DFT results

NaV8S10 (Pm, No. 6) by r²SCAN -> G-modulus 34 GPa, modulus of elasticity 84 GPa
NaCdInI3Br (Pnma, No. 62) by r²SCAN -> density 4.79 g/cm3, atomisation energy per atom 2.33 eV atom⁻¹
In8Ga24BiP31 (Cm, No. 8) by r2SCANh -> bandgap calculated with spin–orbit coupling (SOC) 0.93 eV, density 4.48 g/cm3, energy relative to competing phases 74 meV/atom
Fe20Ga3B6 (Fm-3m, No. 225), elements: metals by r²SCAN -> minimum site-exchange energy of two unlike atoms 0.74 eV
Ca15Al4Sb6Te12 (C2/m) by HSE06 -> calculated smallest valence-to-conduction band separation at the same k-point 1.54 eV, bandgap calculated with spin–orbit coupling (SOC) 1.11 eV
Cu2Si2O5 (Aea2, No. 41) by r2SCAN+U+rVV10 -> calculated electronic band gap 2.43 eV
KNa2Cu2AgP2 (C2/m, No. 12), neutral copper vacancy (V_Cu), under copper-rich conditions by r²SCAN -> ΔE_f 1.25 eV
Be3WO4N4F4 (Pna2_1, No. 33) by r²SCAN -> calculated smallest valence-to-conduction band separation at the same k-point 5.52 eV, bandgap calculated with spin–orbit coupling (SOC) 5.47 eV
CaPbZnWO6 (Pc, No. 7) by r2SCAN+rVV10 -> V/N 12.1 Å³/atom
Sn3O4F4 (P2_1/c, No. 14) by r2SCAN+rVV10 -> density 5.98 g/cm3, energy relative to competing phases 23 meV/atom, atomisation energy per atom 4.56 eV atom⁻¹
RbNaLi6Si8O20 (C2/m, No. 12) by r2SCAN+rVV10 -> largest {hkl} Wulff area fraction 59 %, equilibrium morphology flatness 3.33, equilibrium crystal shape (ECS) elongation 1.12, particle sphericity from the Wulff construction 0.70, energy of formation of a 5 nm nanocrystal -2.728 eV atom⁻¹
TiVB3(131) surface (Cmcm, No. 63) by r²SCAN -> vacuum work function 4.57 eV
Sb3AsS4Br3Cl (P1, No. 1) by r²SCAN -> density 4.09 g/cm3, energy relative to competing phases 15 meV/atom, atomisation energy per atom 2.78 eV atom⁻¹
Ti5B6 (Cmmm) by PBEsol -> G-modulus 217 GPa, modulus of elasticity 494 GPa
Na5O2(OH) (Cmc21) by r²SCAN -> optical dielectric constant 2.62
K3Zn3As2P(302) surface (Cmcm, No. 63) by r²SCAN -> surface formation energy 0.49 J/m²